Calculated properties

| compound | symmetry | case | experiment | theory | remark | effective mass of electrons [m_0] |
|---|---|---|---|---|---|---|
| AgAuBa4O6 | Cmcm, No. 63 | under an applied pressure of 10 GPa | - | r²SCAN | - | 1.14 |
| SiO2 (silica) | P2_12_12_1, No. 19 | (001) in-plane biaxial strain of +0.5% | SiO2 (amorphous): electron mass 0.5 m_e (film, tunnelling effective mass, thermally grown thin oxide, Fowler-Nordheim tunnelling) | PBEsol | - | 0.55 |
| Al2S5SeZn3 | R3, No. 146 | - | - | AM05 | - | 0.21 |
| Se2TeZn3 | P3m1, No. 156 | - | - | LDA | - | 0.09 |
| zinc-blende silicon carbide | - | +2% biaxial strain parallel to (111), zero out-of-plane strain | unstrained SiC (3C, F-43m): electron mass 0.32 m_e (conductivity) | PBEsol | - | 0.29 |
| HgSe2Sn | P3m1, No. 156 | - | - | HSE06 | - | 0.08 |
| wurtzite-stannite copper zinc germanium sulfide | Pmn2_1, No. 31 | [010] axis strained uniaxially by -1.6% | - | PBEsol | - | 0.13 |
| RbSe4TlY2 | P-6m2, No. 187 | - | - | WC | - | 0.68 |
| Cs2HfNa2Te4 | C222, No. 21 | - | - | r²SCAN | doubtful | 1.33 |
| BiCuO8W2 | P1, No. 1 | under an applied pressure of 10 GPa | - | PBEsol | doubtful: the gap is so narrow that the bands may be inverted | 0.53 |
| ordered Rb0.5K0.5Cu2Cl2I | Pm, No. 6 | +4.5% biaxial strain parallel to (100), zero out-of-plane strain | - | HSE06 | - | 0.38 |
| MgBe2Zn3Te6 | P3m1 | - | - | PBEsol | doubtful | 0.15 |